First-principles data

Task: estimate the HSE06 hybrid DFT result for H_i near the SiO<sub>2</sub>/4H-SiC(0001) and (000-1) interfaces (structure model 3) (interface 2, 4H-SiC(000-1) (C face) against a-SiO<sub>2</sub>, site 2.4 Å into the SiO<sub>2</sub>, nearest neighbours 1 O for charge +1 and 1 O for charge -1) (remark: one site in one model; includes a wider rearrangement of the stack; its rebonding leaves an atom further out short of a bond; involves a charge that breaks a bond of the interface's own; the H stays a proton, with its electrons on the stack's own atoms; its depth differs with its charge; this method missed its lab check).
Answer: defect level (+1/0) above E<sub>V</sub> of 4H-SiC 1.05 eV, +1/0 transition level below the CBM of 4H-SiC 2.09 eV, trap energy E<sub>T</sub> − E<sub>V</sub> for the +1/0 transition, with respect to the a-SiO<sub>2</sub> valence band 3.62 eV and E<sub>CBM</sub>(a-SiO<sub>2</sub>) − ε(+1/0) 3.85 eV